DFT results

- HfN (P63/mmc): GGA-PBE softest optical mode frequency at q = 0 (negative if unstable) 124.1 cm⁻¹
- In4AlAs5 (R3m): PET-OMAD-S+D3(BJ) (machine-learned potential) softest optical mode frequency at q = 0 (negative if unstable) 31.05 cm⁻¹
- rutile SnO2 (P42/mnm), +3% uniaxial strain along [001]: LDA softest optical mode frequency at q = 0 (negative if unstable) 109.0 cm⁻¹
- SrBaF4 (P4/mmm): GGA-PBEsol softest optical mode frequency at q = 0 (negative if unstable) 106.3 cm⁻¹, average high-frequency dielectric constant 2.353, mean long-wavelength refractive index 1.534, birefringence Δn (n_e − n_o) 0.003
- LaYAl2O6 (R32): SevenNet-l3i5 (machine-learned potential) softest optical mode frequency at q = 0 (negative if unstable) -86.19 cm⁻¹
- PbHgTe2 (R-3m): GGA-PBEsol softest optical mode frequency at q = 0 (negative if unstable) 51.70 cm⁻¹
- SnSi3 (R3m), -3% strain applied along the [0001] axis: GGA-PBEsol softest optical mode frequency at q = 0 (negative if unstable) 63.18 cm⁻¹
- Ba3ZrSn2O9 (P-3m1): SevenNet-l3i5 (machine-learned potential) softest optical mode frequency at q = 0 (negative if unstable) 91.56 cm⁻¹
- Sn5Te4 (I4/mmm): MACE-MPA-0 (machine-learned potential) softest optical mode frequency at q = 0 (negative if unstable) -49.47 cm⁻¹
- ReRu2Si (Fm-3m): GGA-PBE softest optical mode frequency at q = 0 (negative if unstable) 58.74 cm⁻¹
- PdBr2 (C2/c), under +2.4% shear between [001] and [010]: PBE+D3(BJ) softest optical mode frequency at q = 0 (negative if unstable) 30.27 cm⁻¹
- wurtzite SiC: GGA-PBEsol softest optical mode frequency at q = 0 (negative if unstable) 253.4 cm⁻¹, average high-frequency dielectric constant 7.156 [observed: electronic permittivity 6.51 (2H, in the basal plane)]